Ge2Sn3Si3 (R3m) by DFT-PBEsol → cell volume per atom 26 Å³ per atom
alpha-molybdenum trichloride by HSE06@PBE → largest atomic spin magnetic moment 1.534 μ_B
Hf2ZrTiO8 (#111), (001) biaxial strain, ε = -1.5% by PET-OMat-S (machine-learned potential) → lowest ω_opt(Γ) (< 0 if imaginary) 83.73 1/cm
Ba6Mg14NiCu8 (#225) by DFT-PBE → formation energy 0.0 eV/atom
PdAg5Sn2 (#25) by rSCAN (remark: doubtful: it includes the strain energy of another functional's geometry) → formation energy -0.1 eV/atom
Rb3Bi2 (#15) by DFT-PBEsol → density 4.975 g/cm³, mean distance to the closest neighbouring atom 3.427 angstrom, a-axis lattice constant 9.662 angstrom, b 10.01 angstrom, cell length c 9.665 angstrom, angle β between the conventional lattice vectors a and c 105.6 degrees
LaHg2 (#191), (0001) biaxial strain, ε = -1% by PET-OMat-S (machine-learned potential) (remark: without LO-TO splitting) → maximum zone-center phonon frequency (no LO-TO splitting) 114 1/cm
Hf8C5 (#166), (0001) biaxial strain, ε = +2% by DFT (r2SCAN) → strain perpendicular to the (0001) plane -1.065 %
MgZn5O6 (Cm), +2.4% uniaxial strain along [100] by DFT-PBE → a-axis lattice constant 17.44 angstrom, b 3.256 angstrom, cell length c 5.235 angstrom, density 4.994 g/cm³, mean distance to the closest neighbouring atom 2.001 angstrom, shortest Mg–neighbor distance in the first coordination shell 1.984 angstrom
vacancy-ordered double perovskite potassium hexabromostannate (#225), (001) biaxial strain, ε = -0.8% by DFT-PBEsol → strain energy per atom 0.325 meV atom⁻¹, average in-plane stress (tensile positive) -0.163 GPa
IrNiCu (#156) by DFT-PBEsol → calculated band gap 0.0 eV
GaAlN2 (#8) by r2SCAN+D3(BJ) → formation energy -1.2 eV/atom